First-principles data

Ta2ReAu3 (P4/nmm) by r²SCAN => compression modulus 220 GPa
tetragonal TlGaAl₂As₄ (#113) by r2SCAN+rVV10 => volumetric mass density 5.33 g/cc, energy above the convex hull of competing phases 90 meV per atom, cohesive energy 3.47 eV atom⁻¹
rhombohedral NaCdIn₃P₄ (#160), temperature: 300 by Boltzmann equation in PET-MAD, on a structure that the potential relaxed and DFT didn't => wave-like tunneling fraction of κ_L at 300 K from the Boltzmann transport equation with a machine learning potential 6.67 %, four-phonon scattering fraction for heat-carrying phonons at 300 K (BTE, MLIP) 13.9 %, phonon mean free path at 50% cumulative lattice thermal conductivity at 300 K (BTE, machine-learning potential) 7.3 nm, lattice thermal conductivity along the a axis at 300 K from the Boltzmann transport equation with a machine learning interatomic potential 2.28 W m-1 K-1, phononic thermal conductivity κ_ph parallel to the crystallographic b axis at 300 K from the BTE with a machine learning potential (MLP) 2.28 W m-1 K-1, phonon thermal conductivity along the c axis at 300 K from the BTE with an ML potential 0.49 W m-1 K-1
cubic zirconium monosilicide (#216) by HSE06, on the structure from r2SCAN+rVV10 => high-frequency dielectric constant (HSE06) 18.87
monoclinic Cu(BF₄)F (#14) by harmonic phonons (r2SCAN+U+rVV10, with PBEsol+U's Born charges) => lowest optical phonon frequency at Γ from r2SCAN+U (negative if imaginary) 44 cm-1, highest zone-centre mode frequency from r²SCAN+U, neglecting LO–TO splitting 1181 cm-1, lowest vibrational frequency among modes that double the unit cell (r2SCAN with Hubbard U, negative for an unstable mode) 25 cm-1, lowest phonon frequency ω_min in r2SCAN+U (negative if imaginary, otherwise set to 0) 0 cm-1, maximum phonon frequency ω_max calculated with r²SCAN+U 1248 cm-1, average phonon frequency (r2SCAN+U) 413 cm-1
tetragonal HfPd₂Ag₃ (#129) by r²SCAN => volume per atom 16.8 Å³/atom
Sc2O2S (P63/mmc) by r²SCAN => volumetric mass density 3.78 g/cc, energy above the convex hull of competing phases -34 meV per atom, cohesive energy 6.68 eV atom⁻¹
(CO2)(BF3)(CF4)(ClO2F)2 (C2) by r2SCAN+D4 => volumetric mass density 2.04 g/cc
PrPaNi2In (Cmmm) by r²SCAN => ΔH_f -0.44 eV atom⁻¹
monoclinic AlSb(BO₃)₂ (#5) by rev-vdW-DF2 => volume per atom 13.0 Å³/atom
hexagonal Ti₅Sn₃O (#193), spin-orbit: if heavy by the bands' velocities (r2SCAN, with PBEsol's spin-orbit correction) => plasma frequency (r2SCAN, with any SOC correction) 2.33 eV
rhombohedral ScTa₂CN₂ (#166) by r²SCAN => compression modulus 302 GPa